With r2SCAN, we obtain for cubic Ti6NbIn (space group Pm-3, #200) a single-crystal elastic constant C11 of 177 GPa, a single-crystal elastic constant C12 of 81.5 GPa and a single-crystal elastic constant C44 of 34.4 GPa.